Li4Nb3Mn3Te2O16 (Cm), neutral vacancy on the oxygen sublattice (site 2 of 12), simulation box of 28 atoms / r²SCAN0 (remark: not the ground state; doubtful: the moment doesn't fit the electron count, so bands are partly filled on this k-mesh) / calculated largest spacing between adjacent energy levels near the Fermi level: 1.177 eV / calculated HOMO-LUMO energy gap ΔEHL: 0.000 eV / net μ_spin per cell: 15 μB / largest local spin magnetic moment μ_spin: 4.583 μB